Computed values

amorphous Si65Ta21La14 oxide / DFT-HSE06 (remark: a learned potential made the glass) / calculated E_g including tail states: 5.22 eV
a-SiAlYON (23.5 at.% Si, 10.5 at.% Al, 2.2 at.% Y, 60.1 at.% O and 3.8 at.% N) / DFT-HSE06 (remark: a learned potential made the glass) / calculated E_g including tail states: 5.35 eV
amorphous silicon aluminum lanthanum oxide (Al/(Si+Al+La) = 0.28, La/(Si+Al+La) = 0.07) / DFT-HSE06 (remark: a learned potential made the glass) / calculated E_g including tail states: 6.02 eV
a-SiON (35.8 at.% Si, 49.4 at.% O and 14.8 at.% N) / DFT-HSE06 (remark: a learned potential made the glass) / calculated E_g including tail states: 4.68 eV
a-Al-Y-O (cation ratio Al:Y = 66:34) / DFT-HSE06 (remark: a learned potential made the glass) / calculated E_g including tail states: 5.27 eV
amorphous aluminum lanthanum silicon oxide (La/(Al+La+Si) = 0.45, Si/(Al+La+Si) = 0.05) / DFT-HSE06 (remark: a learned potential made the glass) / calculated E_g including tail states: 5.21 eV
a-AlSiON (20.8 at.% Al, 20 at.% Si, 35.6 at.% O and 23.7 at.% N) / DFT-HSE06 (remark: a learned potential made the glass) / calculated E_g including tail states: 4.02 eV
amorphous silicon yttrium oxide (Y/(Si+Y) = 0.39) / DFT-HSE06 (remark: a learned potential made the glass) / calculated E_g including tail states: 5.84 eV
a-SiScON (30.7 at.% Si, 6.3 at.% Sc, 47.2 at.% O and 15.7 at.% N) / DFT-HSE06 (remark: a learned potential made the glass) / calculated E_g including tail states: 4.42 eV
a-SiON (37.2 at.% Si, 39.6 at.% O and 23.2 at.% N) / DFT-r2SCAN (remark: a learned potential made the glass) / calculated E_g including tail states: 3.43 eV
amorphous Al66Y23Si11 oxide / DFT-HSE06 (remark: a learned potential made the glass) / calculated E_g including tail states: 5.45 eV
amorphous Al59Si41 oxide / DFT-HSE06 (remark: a learned potential made the glass) / calculated E_g including tail states: 5.58 eV
a-SrSiON (22.8 at.% Sr, 21.9 at.% Si, 33.2 at.% O and 22.2 at.% N) / DFT-HSE06 (remark: a learned potential made the glass) / calculated E_g including tail states: 3.51 eV
amorphous Si81Ta19 oxide / DFT-HSE06 (remark: a learned potential made the glass) / calculated E_g including tail states: 5.11 eV
amorphous silicon aluminum yttrium oxide (Al/(Si+Al+Y) = 0.21, Y/(Si+Al+Y) = 0.08) / DFT-HSE06 (remark: a learned potential made the glass) / calculated E_g including tail states: 5.86 eV
amorphous silicon magnesium oxide (Mg/(Si+Mg) = 0.39) / DFT-HSE06 (remark: a learned potential made the glass) / calculated E_g including tail states: 5.58 eV
amorphous magnesium silicon titanium oxide (Si/(Mg+Si+Ti) = 0.37, Ti/(Mg+Si+Ti) = 0.09) / DFT-HSE06 (remark: a learned potential made the glass) / calculated E_g including tail states: 4.92 eV
a-SiTaON (22.9 at.% Si, 10.3 at.% Ta, 57.5 at.% O and 9.4 at.% N) / DFT-HSE06 (remark: a learned potential made the glass) / calculated E_g including tail states: 3.84 eV
amorphous Si58Ta31Sc11 oxide / DFT-HSE06 (remark: a learned potential made the glass) / calculated E_g including tail states: 5.12 eV
amorphous Si89Sr11 oxynitride with 12% N / DFT-HSE06 (remark: a learned potential made the glass) / calculated E_g including tail states: 4.55 eV
a-SiMgON (30.2 at.% Si, 9.5 at.% Mg, 41 at.% O and 19.3 at.% N) / DFT-HSE06 (remark: a learned potential made the glass) / calculated E_g including tail states: 4.41 eV
amorphous silicon aluminum oxide (Al/(Si+Al) = 0.41) / DFT-HSE06 (remark: a learned potential made the glass) / calculated E_g including tail states: 5.83 eV
a-SiON (37 at.% Si, 40.9 at.% O and 22 at.% N) / DFT-HSE06 (remark: a learned potential made the glass) / calculated E_g including tail states: 4.85 eV
a-SiAlYON (19.5 at.% Si, 10.7 at.% Al, 6.6 at.% Y, 59.4 at.% O and 3.8 at.% N) / DFT-r2SCAN (remark: a learned potential made the glass) / calculated E_g including tail states: 4.11 eV